Calculated properties

Compound & Case & Theory & Remark & Result \\
\hline
(101) face of low-cristobalite SiO2 carrying 4.9 F atoms per nm² & recoil ejection of Si from the surface, kick along the outward normal to the Si atom, which has 4 Si-O bonds to the surface and lies 2.44 Å below the highest atom, 1.63 nm² cell at 0 K, one trajectory after a recoil of 32.23 eV & r²SCAN molecular dynamics & - & restoring force on Si at 34.25 fs 4.00 eV/Å; restoring force on Si at 42.48 fs 2.43 eV/Å; restoring force on Si at 50.21 fs 1.73 eV/Å; restoring force on Si at 60.47 fs 0.91 eV/Å; restoring force on Si at 71.51 fs 0.47 eV/Å \\
OH-terminated monoclinic ZrO2(001) (7.5 bridging OH nm⁻²) & band of the bend of OH bonded to two Zr (the 2nd highest in wavenumber of 3 such; 4 modes per cell) at the reacting site before the step O-H* + HfCl4 → O-HfCl3* + HCl, 1.1 nm² cell & rev-vdW-DF2 & not checked against measurements & IIR per cell (E ⊥ surface) 50 km/mol \\
ZnO (wurtzite), Li content 4.17% and Al content 4.17% of cation sites & stress-free, one quasi-random Zn44Li2Al2O48 cell, lowest unconstrained path found for polarization reversal in 48 formula units & HSE06 on r²SCAN+rVV10 geometries & - & computed E_gap (at the transition state) 2.6 eV \\
a-In–Ga–Zn–O with cation ratio In:Ga:Zn = 3:1:1 & In atom (bonded to 5 O; 3.19 Å from the defect) at an O vacancy (charge +2; the missing O was bonded to 2 In and 1 Ga; nearest metals Ga at 2.1 Å, In at 2.2 Å, In at 2.3 Å, In at 3.2 Å and Zn at 3.3 Å) & HSE06 on r²SCAN geometries & such values missed their lab check, which had only other elements; a learned potential made the glass; includes a lasting rearrangement of the glass & indium-115 quadrupolar coupling C_Q 165 MHz \\